At the AM05 level, TiNb2Al9 (C2/m, no. 12) shows an electronic density of states near the Fermi level (within about 0.4 eV) of 0.270 states/eV per atom.
At the LDA level, the (001) surface of AlSc2N3 (I4/mmm) (13.1 Å film) shows an electron affinity (EA) of 3.34 eV.